| Crystal | Symmetry | Case | Functional | Remark | Result |
|---|---|---|---|---|---|
| hexagonal strontium silver arsenide (SrAgAs) | P6₃/mmc | electrons as charge carriers | HSE06 with spin–orbit coupling | - | Seebeck coefficient α for a doping density of 1e+18/cm³ at 300 K -148 μV K⁻¹; Seebeck coefficient α for a doping density of 1e+19/cm³ at 300 K -49 μV K⁻¹; Seebeck coefficient α for a doping density of 1e+20/cm³ at 300 K -65 μV K⁻¹ |
| triclinic Te₂O₃F₂ | P-1 | hole carriers | r2SCAN with spin–orbit coupling | - | Seebeck coefficient α for a doping density of 1e+18/cm³ at 300 K 679 μV K⁻¹; Seebeck coefficient α for a doping density of 1e+19/cm³ at 300 K 482 μV K⁻¹; Seebeck coefficient α for a doping density of 1e+20/cm³ at 300 K 292 μV K⁻¹; Seebeck coefficient α for a doping density of 1e+21/cm³ at 300 K 124 μV K⁻¹ |
| monoclinic silver gallium telluride (AgGa₅Te₈) | C2 | hole carriers | r2SCAN with spin–orbit coupling | The undoped crystal's own electrons and holes change the coefficient by 10 μV/K or more up to 10¹⁸ per cm³ at 300 K, up to 10¹⁹ at 600 K and up to 10²⁰ at 900 K, and the second set's often at heavier doping and lower temperature too. Those values, of which some even have their sign reversed, hang on the gap, and on giving electrons and holes the same relaxation time. r2SCAN usually makes a gap too narrow. HSE06 gives these bands a gap of 0.56 eV | Seebeck coefficient α for a doping density of 1e+18/cm³ at 300 K 379 μV K⁻¹; Seebeck coefficient α for a doping density of 1e+19/cm³ at 300 K 224 μV K⁻¹; Seebeck coefficient α for a doping density of 1e+20/cm³ at 300 K 118 μV K⁻¹; Seebeck coefficient α for a doping density of 1e+21/cm³ at 300 K 33 μV K⁻¹ |
| orthorhombic tantalum ruthenium phosphide (TaRuP) | Pnma | electrons as charge carriers | r2SCAN with spin–orbit coupling | The undoped crystal's own electrons and holes change the coefficient by 10 μV/K or more up to 10²¹ per cm³ at 300 K, up to 10²¹ at 600 K and up to 10²¹ at 900 K, and the second set's often at heavier doping and lower temperature too. Those values hang on the overlap, and on giving electrons and holes the same relaxation time. r2SCAN can close a real gap. HSE06 gives these bands no gap | Seebeck coefficient α for a doping density of 1e+18/cm³ at 300 K -1 μV K⁻¹; Seebeck coefficient α for a doping density of 1e+19/cm³ at 300 K -1 μV K⁻¹; Seebeck coefficient α for a doping density of 1e+20/cm³ at 300 K -1 μV K⁻¹; Seebeck coefficient α for a doping density of 1e+21/cm³ at 300 K -2 μV K⁻¹ |
| C12H2AgBr2N4 | P-1 | holes | r2SCAN with spin–orbit coupling | The undoped crystal's own electrons and holes change the coefficient by 10 μV/K or more up to 10¹⁸ per cm³ at 300 K, up to 10²⁰ at 600 K and up to 10²⁰ at 900 K, and the second set's often at heavier doping and lower temperature too. Those values hang on the gap, and on giving electrons and holes the same relaxation time. r2SCAN usually makes a gap too narrow. HSE06 gives these bands a gap of 0.55 eV | Seebeck coefficient α for a doping density of 1e+18/cm³ at 300 K 518 μV K⁻¹; Seebeck coefficient α for a doping density of 1e+19/cm³ at 300 K 452 μV K⁻¹; Seebeck coefficient α for a doping density of 1e+20/cm³ at 300 K 258 μV K⁻¹; Seebeck coefficient α for a doping density of 1e+21/cm³ at 300 K 69 μV K⁻¹ |
| tetragonal silver lanthanum double molybdate (LaAgMo₂O₈) | I-4 | hole carriers | r2SCAN with spin–orbit coupling | The holes are so heavy that they may hop rather than move in bands, which the calculation assumes | Seebeck coefficient α for a doping density of 1e+18/cm³ at 300 K 753 μV K⁻¹; Seebeck coefficient α for a doping density of 1e+19/cm³ at 300 K 555 μV K⁻¹; Seebeck coefficient α for a doping density of 1e+20/cm³ at 300 K 357 μV K⁻¹; Seebeck coefficient α for a doping density of 1e+21/cm³ at 300 K 163 μV K⁻¹ |
| cubic aluminium trifluoride | - | hole carriers | HSE06 with spin–orbit coupling | - | Seebeck coefficient α for a doping density of 1e+18/cm³ at 300 K 797 μV K⁻¹; Seebeck coefficient α for a doping density of 1e+19/cm³ at 300 K 598 μV K⁻¹; Seebeck coefficient α for a doping density of 1e+20/cm³ at 300 K 400 μV K⁻¹; Seebeck coefficient α for a doping density of 1e+21/cm³ at 300 K 204 μV K⁻¹ |
| SrSi2 | P4332 | electrons | r2SCAN with spin–orbit coupling | The undoped crystal's own electrons and holes change the coefficient by 10 μV/K or more up to 10²⁰ per cm³ at 300 K, up to 10²¹ at 600 K and up to 10²¹ at 900 K, and the second set's often at heavier doping and lower temperature too. Those values, of which some even have their sign reversed, hang on the overlap, and on giving electrons and holes the same relaxation time. r2SCAN can close a real gap. HSE06 gives these bands a gap of 0.05 eV | Seebeck coefficient α for a doping density of 1e+18/cm³ at 300 K 44 μV K⁻¹; Seebeck coefficient α for a doping density of 1e+19/cm³ at 300 K 39 μV K⁻¹; Seebeck coefficient α for a doping density of 1e+20/cm³ at 300 K -10 μV K⁻¹; Seebeck coefficient α for a doping density of 1e+21/cm³ at 300 K -53 μV K⁻¹ |
| MoO3 | Pc | holes | r2SCAN with spin–orbit coupling | - | Seebeck coefficient α for a doping density of 1e+18/cm³ at 300 K 698 μV K⁻¹; Seebeck coefficient α for a doping density of 1e+19/cm³ at 300 K 500 μV K⁻¹; Seebeck coefficient α for a doping density of 1e+20/cm³ at 300 K 307 μV K⁻¹; Seebeck coefficient α for a doping density of 1e+21/cm³ at 300 K 156 μV K⁻¹ |
| monoclinic Sr₂YSbO₆ | P2₁/c | hole carriers | r2SCAN with spin–orbit coupling | The holes are so heavy that they may hop rather than move in bands, which the calculation assumes | Seebeck coefficient α for a doping density of 1e+18/cm³ at 300 K 804 μV K⁻¹; Seebeck coefficient α for a doping density of 1e+19/cm³ at 300 K 606 μV K⁻¹; Seebeck coefficient α for a doping density of 1e+20/cm³ at 300 K 408 μV K⁻¹; Seebeck coefficient α for a doping density of 1e+21/cm³ at 300 K 213 μV K⁻¹ |
| Hf3Ni4Sb4 | I-42m | electrons | HSE06 with spin–orbit coupling | - | Seebeck coefficient α for a doping density of 1e+18/cm³ at 300 K -550 μV K⁻¹; Seebeck coefficient α for a doping density of 1e+19/cm³ at 300 K -353 μV K⁻¹; Seebeck coefficient α for a doping density of 1e+20/cm³ at 300 K -164 μV K⁻¹; Seebeck coefficient α for a doping density of 1e+21/cm³ at 300 K -45 μV K⁻¹ |
| tetragonal indium aluminum arsenide (In₂AlAs₃) | I-4m2 | electrons as charge carriers | HSE06 with spin–orbit coupling | - | Seebeck coefficient α for a doping density of 1e+18/cm³ at 300 K -166 μV K⁻¹; Seebeck coefficient α for a doping density of 1e+19/cm³ at 300 K -50 μV K⁻¹ |
| orthorhombic lutetium tantalum oxide (Lu₃TaO₇) | C222₁ | electrons as charge carriers | HSE06 with spin–orbit coupling | - | Seebeck coefficient α for a doping density of 1e+18/cm³ at 300 K -591 μV K⁻¹; Seebeck coefficient α for a doping density of 1e+19/cm³ at 300 K -395 μV K⁻¹; Seebeck coefficient α for a doping density of 1e+20/cm³ at 300 K -215 μV K⁻¹; Seebeck coefficient α for a doping density of 1e+21/cm³ at 300 K -96 μV K⁻¹ |
| monoclinic lanthanum titanium niobium oxide (LaTiNbO₆) | C2 | hole carriers | HSE06 with spin–orbit coupling | - | Seebeck coefficient α for a doping density of 1e+18/cm³ at 300 K 683 μV K⁻¹; Seebeck coefficient α for a doping density of 1e+19/cm³ at 300 K 485 μV K⁻¹; Seebeck coefficient α for a doping density of 1e+20/cm³ at 300 K 292 μV K⁻¹; Seebeck coefficient α for a doping density of 1e+21/cm³ at 300 K 127 μV K⁻¹ |
| rhombohedral ScGa(BO₃)₂ | R-3 | electrons as charge carriers | HSE06 with spin–orbit coupling | - | Seebeck coefficient α for a doping density of 1e+18/cm³ at 300 K -681 μV K⁻¹; Seebeck coefficient α for a doping density of 1e+19/cm³ at 300 K -483 μV K⁻¹; Seebeck coefficient α for a doping density of 1e+20/cm³ at 300 K -289 μV K⁻¹; Seebeck coefficient α for a doping density of 1e+21/cm³ at 300 K -126 μV K⁻¹ |
| Bi2MgTe4 | R-3m | holes | r2SCAN with spin–orbit coupling | The undoped crystal's own electrons and holes change the coefficient by 10 μV/K or more up to 10¹⁹ per cm³ at 600 K and up to 10²⁰ at 900 K, and the second set's often at heavier doping and lower temperature too. Those values, of which some even have their sign reversed, hang on the gap, and on giving electrons and holes the same relaxation time. r2SCAN usually makes a gap too narrow. HSE06 gives these bands a gap of 0.32 eV | Seebeck coefficient α for a doping density of 1e+18/cm³ at 300 K 370 μV K⁻¹; Seebeck coefficient α for a doping density of 1e+19/cm³ at 300 K 205 μV K⁻¹; Seebeck coefficient α for a doping density of 1e+20/cm³ at 300 K 92 μV K⁻¹; Seebeck coefficient α for a doping density of 1e+21/cm³ at 300 K 78 μV K⁻¹ |
| tetragonal lanthanum oxytelluride (La₂O₂Te) | I4/mmm | electrons as charge carriers | HSE06 with spin–orbit coupling | - | Seebeck coefficient α for a doping density of 1e+18/cm³ at 300 K -717 μV K⁻¹; Seebeck coefficient α for a doping density of 1e+19/cm³ at 300 K -518 μV K⁻¹; Seebeck coefficient α for a doping density of 1e+20/cm³ at 300 K -323 μV K⁻¹; Seebeck coefficient α for a doping density of 1e+21/cm³ at 300 K -139 μV K⁻¹ |
| trigonal AgSbTeO₆ | P-31c | hole carriers | r2SCAN with spin–orbit coupling | The undoped crystal's own electrons and holes change the coefficient by 10 μV/K or more up to 10¹⁸ per cm³ at 600 K and up to 10²⁰ at 900 K, and the second set's often at heavier doping and lower temperature too. Those values, of which some even have their sign reversed, hang on the gap, and on giving electrons and holes the same relaxation time. r2SCAN usually makes a gap too narrow. HSE06 gives these bands a gap of 1.85 eV | Seebeck coefficient α for a doping density of 1e+18/cm³ at 300 K 776 μV K⁻¹; Seebeck coefficient α for a doping density of 1e+19/cm³ at 300 K 578 μV K⁻¹; Seebeck coefficient α for a doping density of 1e+20/cm³ at 300 K 379 μV K⁻¹; Seebeck coefficient α for a doping density of 1e+21/cm³ at 300 K 179 μV K⁻¹ |
| Ba4Sn3O10 | I4/mmm | electrons | r2SCAN with spin–orbit coupling | - | Seebeck coefficient α for a doping density of 1e+18/cm³ at 300 K -367 μV K⁻¹; Seebeck coefficient α for a doping density of 1e+19/cm³ at 300 K -182 μV K⁻¹; Seebeck coefficient α for a doping density of 1e+20/cm³ at 300 K -54 μV K⁻¹ |
| tetragonal LaYS₂F₂ | P4mm | hole carriers | r2SCAN with spin–orbit coupling | - | Seebeck coefficient α for a doping density of 1e+18/cm³ at 300 K 599 μV K⁻¹; Seebeck coefficient α for a doping density of 1e+19/cm³ at 300 K 402 μV K⁻¹; Seebeck coefficient α for a doping density of 1e+20/cm³ at 300 K 221 μV K⁻¹; Seebeck coefficient α for a doping density of 1e+21/cm³ at 300 K 88 μV K⁻¹ |
| monoclinic Y₄N₂Te₂Se | C2/m | hole carriers | HSE06 with spin–orbit coupling | - | Seebeck coefficient α for a doping density of 1e+18/cm³ at 300 K 485 μV K⁻¹; Seebeck coefficient α for a doping density of 1e+19/cm³ at 300 K 290 μV K⁻¹; Seebeck coefficient α for a doping density of 1e+20/cm³ at 300 K 122 μV K⁻¹; Seebeck coefficient α for a doping density of 1e+21/cm³ at 300 K 24 μV K⁻¹ |
| hexagonal yttrium orthoscandate (YScO₃) | P6₃/mmc | hole carriers | r2SCAN with spin–orbit coupling | - | Seebeck coefficient α for a doping density of 1e+18/cm³ at 300 K 628 μV K⁻¹; Seebeck coefficient α for a doping density of 1e+19/cm³ at 300 K 431 μV K⁻¹; Seebeck coefficient α for a doping density of 1e+20/cm³ at 300 K 242 μV K⁻¹; Seebeck coefficient α for a doping density of 1e+21/cm³ at 300 K 117 μV K⁻¹ |
| cubic Ca-Pb compound Ca₃Pb | Pm-3m | hole carriers | r2SCAN with spin–orbit coupling | The undoped crystal's own electrons and holes change the coefficient by 10 μV/K or more up to 10²⁰ per cm³ at 300 K, up to 10²¹ at 600 K and up to 10²¹ at 900 K, and the second set's often at heavier doping and lower temperature too. Those values, of which some even have their sign reversed, hang on the overlap, and on giving electrons and holes the same relaxation time. r2SCAN can close a real gap. HSE06 gives these bands no gap | Seebeck coefficient α for a doping density of 1e+18/cm³ at 300 K -15 μV K⁻¹; Seebeck coefficient α for a doping density of 1e+19/cm³ at 300 K -14 μV K⁻¹; Seebeck coefficient α for a doping density of 1e+20/cm³ at 300 K -9 μV K⁻¹; Seebeck coefficient α for a doping density of 1e+21/cm³ at 300 K 61 μV K⁻¹ |
| PdSi3P2 | P1 | electrons | HSE06 with spin–orbit coupling | - | Seebeck coefficient α for a doping density of 1e+18/cm³ at 300 K -337 μV K⁻¹; Seebeck coefficient α for a doping density of 1e+19/cm³ at 300 K -155 μV K⁻¹; Seebeck coefficient α for a doping density of 1e+20/cm³ at 300 K -49 μV K⁻¹ |